Computed values

I4/mmm Ba2ZrO4(001) on P63/mmc InSe(0001) / r²SCAN+rVV10 / work of separation W<sub>sep</sub> 0.30 J/m^2 / shortest nearest-neighbour distance across the interface 3.21 Å / interfacial dipole energy -0.59 eV
ScPd<sub>3</sub>(111) [Pm-3m] deposited on TaS<sub>2</sub>(0001) [P6<sub>3</sub>/mmc] / r²SCAN+rVV10 / work of separation W<sub>sep</sub> 2.21 J/m^2 / shortest nearest-neighbour distance across the interface 2.38 Å / contact potential difference Φ(film) − Φ(substrate) -1.66 eV
TiSb<sub>2</sub>(112) [I4/mcm] deposited on CaZn<sub>2</sub>P<sub>2</sub>(0001) [P-3m1] / r²SCAN+rVV10 (remark: this method failed a lab check: work of separation) / work of separation W<sub>sep</sub> 0.75 J/m^2
Sb<sub>2</sub>Te(0001) [P-3m1] deposited on InGaZnO<sub>4</sub>(11-20) [R3m] / r²SCAN+rVV10 (remark: this method failed a lab check: work of separation) / work of separation W<sub>sep</sub> 0.52 J/m^2
Re(0001)/α-MoB-type WB(112) interface / r²SCAN+rVV10 / work of separation W<sub>sep</sub> 5.05 J/m^2 / interfacial work of adhesion (bounded above by 2γ of the metal) 5.05 J/m^2 / Young's contact angle 55 ° / interfacial distance 1.63 Å
BP(110) [F-43m] deposited on SiC(110) [F-43m] / r²SCAN+rVV10 / ideal work of separation 5.18 J/m^2 / smallest atom-to-atom distance between the two slabs 1.67 Å / dipole at the interface 0.60 eV
TiSb<sub>2</sub>(112) [I4/mcm] deposited on MgF<sub>2</sub>(101) [P4<sub>2</sub>/mnm] / r²SCAN+rVV10 (remark: this method failed a lab check: work of separation) / work of separation W<sub>sep</sub> 0.53 J/m^2
Mg(0001) on YB2(10−11) (aluminium diboride structure) / r²SCAN+rVV10 / work of separation W<sub>sep</sub> 1.66 J/m^2 / interfacial work of adhesion (bounded above by 2γ of the metal) 1.33 J/m^2 / Young's contact angle 0 ° / interfacial distance 2.17 Å
ZrSiS(001) [P4/nmm] deposited on Sr<sub>2</sub>SnS<sub>4</sub>(100) [Ama2] / r²SCAN+rVV10 (remark: this method failed a lab check: work of separation) / work of separation W<sub>sep</sub> 0.33 J/m^2
GaP(110) [F-43m] deposited on WS<sub>2</sub>(0001) [P6<sub>3</sub>/mmc] / r²SCAN+rVV10 / work of separation W<sub>sep</sub> 0.25 J/m^2 / shortest nearest-neighbour distance across the interface 3.35 Å / interfacial dipole energy 0.00 eV
BiVO<sub>4</sub>(010) [C2/c] deposited on HfO<sub>2</sub>(100) [Pca2<sub>1</sub>] / r²SCAN+rVV10 / work of separation W<sub>sep</sub> 2.35 J/m^2 / shortest nearest-neighbour distance across the interface 2.23 Å / interfacial dipole energy -0.20 eV
KBrO<sub>3</sub>(11-20) [R3m] deposited on CaCd<sub>2</sub>P<sub>2</sub>(0001) [P-3m1] / r²SCAN+rVV10 / work of separation W<sub>sep</sub> 0.39 J/m^2 / shortest nearest-neighbour distance across the interface 2.38 Å / interfacial dipole energy -0.69 eV
Rh(111) [Fm-3m] deposited on Lu<sub>2</sub>SiO<sub>5</sub>(11-1) [C2/c] / r²SCAN+rVV10 (remark: this method failed a lab check: work of separation) / work of separation W<sub>sep</sub> 1.36 J/m^2
Re(0001) on NbO(110) (niobium monoxide structure) / r²SCAN+rVV10 / work of separation W<sub>sep</sub> 3.63 J/m^2 / interfacial work of adhesion (bounded above by 2γ of the metal) 3.63 J/m^2 / Young's contact angle 82 ° / interfacial distance 2.01 Å
LaCu<sub>2</sub>(10-11) [P6/mmm] deposited on CoSi(100) [P2<sub>1</sub>3] / r²SCAN+rVV10 / work of separation W<sub>sep</sub> 2.82 J/m^2 / shortest nearest-neighbour distance across the interface 2.25 Å / contact potential difference Φ(film) − Φ(substrate) -1.46 eV
Si(100) [Fd-3m] deposited on WS<sub>2</sub>(0001) [P6<sub>3</sub>/mmc] / r²SCAN+rVV10 / work of separation W<sub>sep</sub> 0.45 J/m^2 / shortest nearest-neighbour distance across the interface 2.48 Å / interfacial dipole energy 0.18 eV
Rh(111)/spinel-type ZnGa<sub>2</sub>O<sub>4</sub>(001) interface / r²SCAN+rVV10 (remark: this method failed a lab check: a work of adhesion's change between two substrates) / work of separation W<sub>sep</sub> 1.37 J/m^2 / interfacial work of adhesion (bounded above by 2γ of the metal) 1.37 J/m^2 / Young's contact angle 119 °
Pt(001) on Mo2C(110) (ζ-Fe2N structure) / r²SCAN+rVV10 (remark: this method failed its lab check) / work of separation W<sub>sep</sub> 4.55 J/m^2 / interfacial work of adhesion (bounded above by 2γ of the metal) 4.55 J/m^2 / Young's contact angle 35 °
LaRh<sub>2</sub>(110) [Fd-3m] deposited on AlN(11-20) [P6<sub>3</sub>mc] / r²SCAN+rVV10 (remark: this method failed a lab check: work of separation) / work of separation W<sub>sep</sub> 2.23 J/m^2
TiAl<sub>3</sub>(112) [I4/mmm] deposited on CuAlS<sub>2</sub>(110) [I-42d] / r²SCAN+rVV10 (remark: this method failed a lab check: work of separation) / work of separation W<sub>sep</sub> 1.40 J/m^2
ZnO(11-20) [P6<sub>3</sub>mc] deposited on Cu<sub>2</sub>CdSnTe<sub>4</sub>(101) [I-42m] / r²SCAN+rVV10 / work of separation W<sub>sep</sub> 0.78 J/m^2 / shortest nearest-neighbour distance across the interface 2.14 Å / interfacial dipole energy 0.46 eV
Ni<sub>2</sub>B(101) [I4/mcm] deposited on Ca<sub>3</sub>AsN(100) [Pnma] / r²SCAN+rVV10 (remark: this method failed a lab check: work of separation) / work of separation W<sub>sep</sub> 2.09 J/m^2
V<sub>2</sub>B<sub>3</sub>(010) [Cmcm] deposited on NiSi(111) [Pnma] / r²SCAN+rVV10 / work of separation W<sub>sep</sub> 4.47 J/m^2 / shortest nearest-neighbour distance across the interface 2.09 Å / contact potential difference Φ(film) − Φ(substrate) -0.22 eV
Cd(0001)/Al-terminated 211 MAX-type V<sub>2</sub>AlC(0001) interface / r²SCAN+rVV10 / work of separation W<sub>sep</sub> 1.36 J/m^2 / interfacial work of adhesion (bounded above by 2γ of the metal) 0.92 J/m^2 / Young's contact angle 0 ° / interfacial distance 2.86 Å
Fm-3m SrO(100) on Pca21 ZrO2(100) / r²SCAN+rVV10 / work of separation W<sub>sep</sub> 1.31 J/m^2 / shortest nearest-neighbour distance across the interface 2.18 Å / interfacial dipole energy -3.01 eV
Ta(110)/TiAl-terminated antiperovskite-type Ti<sub>3</sub>AlC(001) interface / r²SCAN+rVV10 / work of separation W<sub>sep</sub> 3.47 J/m^2 / interfacial work of adhesion (bounded above by 2γ of the metal) 3.47 J/m^2 / Young's contact angle 78 ° / interfacial distance 2.31 Å
Co(0001)/Ga<sub>2</sub>O<sub>3</sub>(100) (β-gallia type) interface / r²SCAN+rVV10 (remark: this method failed a lab check: a work of adhesion's change between two substrates) / work of separation W<sub>sep</sub> 1.02 J/m^2 / interfacial work of adhesion (bounded above by 2γ of the metal) 1.02 J/m^2 / Young's contact angle 127 °
CaS(100) [Fm-3m] deposited on Si(100) [Fd-3m] / r²SCAN+rVV10 / work of separation W<sub>sep</sub> 1.11 J/m^2 / shortest nearest-neighbour distance across the interface 2.34 Å / interfacial dipole energy -2.22 eV
F-43m ScAuSn(100) on Pnnm OsAs2(101) / r²SCAN+rVV10 / work of separation W<sub>sep</sub> 2.15 J/m^2 / shortest nearest-neighbour distance across the interface 2.57 Å / interfacial dipole energy -1.02 eV
Pbcn W2C(101) on C2/c Y2SiO5(10-1) / r²SCAN+rVV10 (remark: this method failed a lab check: work of separation) / work of separation W<sub>sep</sub> 2.17 J/m^2
Pm-3m ZrRu(110) on Cc Cu2SnS3(010) / r²SCAN+rVV10 (remark: this method failed a lab check: work of separation) / work of separation W<sub>sep</sub> 2.70 J/m^2
Cr<sub>2</sub>AlC(0001) [P6<sub>3</sub>/mmc] deposited on MgB<sub>7</sub>(011) [Imma] / r²SCAN+rVV10 (remark: this method failed a lab check: work of separation) / work of separation W<sub>sep</sub> 4.55 J/m^2